Q: What does r2SCAN give for an O atom (bonded to 2 Ga and 1 Zn; 2.98 Å from the defect) at an O vacancy with one H 3.6 Å away (charge -1; as H on metal; the missing O was bonded to 1 Ga and 3 Zn; the metals nearest to the vacant site are Zn at 1.2 Å, Ga at 1.6 Å, Zn at 2.4 Å, Ga at 3.0 Å and Ga at 3.5 Å) in amorphous oxide with a metal composition of In:Ga:Zn = 1:3:2 (remark: such values missed their lab check; a learned potential made the glass; metals trap two of the electrons, and in HSE06 such forms are almost never as stable as charge +1)?
A: The oxygen-17 quadrupolar coupling C_Q is 3.91 MHz and the asymmetry parameter η of the electric field gradient tensor is 0.75.

Q: What does r2SCAN give for an O atom (bonded to 2 Ga and 2 Zn; to 2 Ga and 1 Zn without the defect; 3.63 Å from the defect) at an O vacancy (charge 0; the missing O was bonded to 1 Ga and 3 Zn; nearest metals Ga at 1.6 Å, Zn at 1.7 Å, Zn at 2.6 Å, Zn at 2.8 Å and Ga at 3.2 Å) in amorphous Ga-Zn oxide (Ga:Zn = 1:5) (remark: such values missed their lab check; a learned potential made the glass)?
A: The oxygen-17 quadrupolar coupling C_Q is -3.75 MHz and the asymmetry parameter η of the electric field gradient tensor is 0.73.

Q: What does LAK on r²SCAN geometries give for an O atom (bonded to 4 In at 2.17 to 2.23 Å) in amorphous oxide with a metal composition of In:Ga:Zn = 3:2:1 (defect-free, quenched sample 8) (remark: such values missed their lab check; a learned potential made the glass)?
A: The oxygen-17 quadrupolar coupling C_Q is -2.01 MHz.

Q: What does r2SCAN give for an O atom (neighbours Zn at 1.90 Å (which has 4 O), Zn at 2.06 Å (4 O), In at 2.15 Å (3 O), In at 2.42 Å (6 O); 2.44 Å from the defect) at an O vacancy with one H 3.5 Å away (charge -1; as H on metal; the missing O was bonded to 1 In and 3 Zn; the metals nearest to the vacant site are In at 1.6 Å, Zn at 1.9 Å, Zn at 2.6 Å, Zn at 2.6 Å and Zn at 3.0 Å) in a-InZnO (In:Zn = 1:5) (remark: such values missed their lab check; a learned potential made the glass; metals trap two of the electrons, and in HSE06 such forms are almost never as stable as charge +1; includes a lasting rearrangement of the glass)?
A: The oxygen-17 quadrupolar coupling C_Q is 2.30 MHz and the asymmetry parameter η of the electric field gradient tensor is 0.47.

Q: What does r2SCAN give for an O atom (bonded to 1 In and 2 Zn; 2.85 Å from the defect) at an O vacancy holding one H (charge +1; as H on metal; the missing O was bonded to 3 In and 1 Ga; nearest metals Ga at 1.7 Å, In at 2.4 Å, In at 2.4 Å, In at 2.8 Å and Zn at 3.5 Å) in amorphous oxide with a metal composition of In:Ga:Zn = 5:1:6 (remark: such values missed their lab check; a learned potential made the glass)?
A: The oxygen-17 quadrupolar coupling C_Q is 4.37 MHz and the asymmetry parameter η of the electric field gradient tensor is 0.59.

Task: estimate the r²SCAN with semicore states result for an O atom (bonded to 3 In and 1 Zn at 2.12 to 2.35 Å) in amorphous In-Zn oxide (In:Zn = 5:1) (defect-free, quenched sample 4) (remark: such values missed their lab check; a learned potential made the glass).
Answer: oxygen-17 quadrupolar coupling C_Q -3.31 MHz

Q: What does r²SCAN with semicore states give for an O atom (bonded to 3 Ga at 1.86 to 2.03 Å) in a-InGaO (In:Ga = 1:5) (defect-free, quenched sample 6) (remark: such values missed their lab check; a learned potential made the glass)?
A: The oxygen-17 quadrupolar coupling C_Q is 4.12 MHz.

Task: estimate the r2SCAN result for an O atom (bonded to 2 Ga and 1 Zn; 3.15 Å from the defect) at interstitial H (charge -1; as H on metal; nearest metals Ga at 1.6 Å, Zn at 1.8 Å, Zn at 3.0 Å, Ga at 3.4 Å and Ga at 3.4 Å) in a-GaZnO (Ga:Zn = 2:1) (remark: such values missed their lab check; a learned potential made the glass; usually not the lowest form at this charge).
Answer: oxygen-17 quadrupolar coupling C_Q 3.87 MHz and asymmetry parameter η of the electric field gradient tensor 0.63

Q: What does LAK on r²SCAN geometries give for an O atom (bonded to 1 In and 3 Zn; 3.17 Å from the defect) at an O vacancy holding one H (charge -1; as H on metal; the missing O was bonded to 2 In and 2 Zn; nearest metals Zn at 1.9 Å, In at 1.9 Å, Zn at 2.1 Å, In at 2.4 Å and Zn at 2.7 Å) in amorphous In-Zn oxide (In:Zn = 1:3) (remark: such values missed their lab check; a learned potential made the glass; it may ionize in a larger cell; metals trap two of the electrons, and in HSE06 such forms are almost never as stable as charge +1)?
A: The oxygen-17 quadrupolar coupling C_Q is 1.23 MHz.

Q: What does LAK on r²SCAN geometries give for an O atom (bonded to 1 In, 1 Ga and 2 Zn; 2.57 Å from the defect) at an O vacancy with one H 3.6 Å away (charge -1; as H on metal; the missing O was bonded to 2 In and 1 Zn; the metals nearest to the vacant site are In at 1.6 Å, In at 2.1 Å, In at 2.2 Å, Zn at 2.6 Å and Zn at 3.1 Å) in amorphous oxide with a metal composition of In:Ga:Zn = 3:1:1 (remark: such values missed their lab check; a learned potential made the glass; it may ionize in a larger cell; metals trap two of the electrons, and in HSE06 such forms are almost never as stable as charge +1)?
A: The oxygen-17 quadrupolar coupling C_Q is -3.20 MHz.

Q: What does LAK on r²SCAN geometries give for an O atom (bonded to 2 In and 2 Ga at 1.84 to 2.31 Å) in a-InGaO (In:Ga = 2:1) (defect-free, quenched sample 8) (remark: such values missed their lab check; a learned potential made the glass)?
A: The oxygen-17 quadrupolar coupling C_Q is -1.49 MHz.

Task: estimate the LAK on r²SCAN geometries result for an O atom (bonded to 4 In; 3.48 Å from the defect) at interstitial H (charge +1; as a hydroxyl; nearest metals In at 2.6 Å, In at 2.6 Å, In at 2.6 Å, In at 2.7 Å and In at 2.8 Å) in In2O3 (amorphous) (remark: such values missed their lab check; a learned potential made the glass).
Answer: oxygen-17 quadrupolar coupling C_Q 2.98 MHz

Task: estimate the LAK on r²SCAN geometries result for an O atom (bonded to 1 Ga and 2 Zn; 2.86 Å from the defect) at an O vacancy (charge +2; the missing O was bonded to 1 Ga and 3 Zn; nearest metals Zn at 2.3 Å, Zn at 2.4 Å, Zn at 2.6 Å, Ga at 3.0 Å and Zn at 3.4 Å) in amorphous oxide with a metal composition of In:Ga:Zn = 2:1:3 (remark: such values missed their lab check; a learned potential made the glass).
Answer: oxygen-17 quadrupolar coupling C_Q 3.14 MHz

Q: What does LAK on r²SCAN geometries give for an O atom (bonded to 1 Ga and 2 Zn; 2.66 Å from the defect) at interstitial H (charge -1; as H on metal; nearest metals Ga at 1.6 Å, Zn at 1.7 Å, Zn at 2.8 Å, Ga at 3.1 Å and Zn at 3.4 Å) in a-GaZnO (Ga:Zn = 1:2) (remark: such values missed their lab check; a learned potential made the glass; usually not the lowest form at this charge; includes a lasting rearrangement of the glass)?
A: The oxygen-17 quadrupolar coupling C_Q is 4.61 MHz.

Task: estimate the LAK on r²SCAN geometries result for an O atom (bonded to 1 Ga and 3 Zn; 3.16 Å from the defect) at an O vacancy (charge 0; the missing O was bonded to 2 Ga and 1 Zn; nearest metals Ga at 1.6 Å, Zn at 1.7 Å, Ga at 2.8 Å, Zn at 3.0 Å and Ga at 3.2 Å) in a-GaZnO (Ga:Zn = 1:1) (remark: such values missed their lab check; a learned potential made the glass; the sign means little, as η is near 1).
Answer: oxygen-17 quadrupolar coupling C_Q 3.17 MHz

Task: estimate the LAK on r²SCAN geometries result for an O atom (bonded to 1 In and 2 Ga; 3.67 Å from the defect) at an O vacancy holding one H (charge +1; as H on metal; the missing O was bonded to 1 In and 2 Ga; nearest metals Ga at 1.8 Å, In at 2.2 Å, Ga at 2.5 Å, Ga at 3.4 Å and Ga at 3.8 Å) in amorphous In-Ga-Zn oxide (In:Ga:Zn = 2:3:1) (remark: such values missed their lab check; a learned potential made the glass).
Answer: oxygen-17 quadrupolar coupling C_Q 3.85 MHz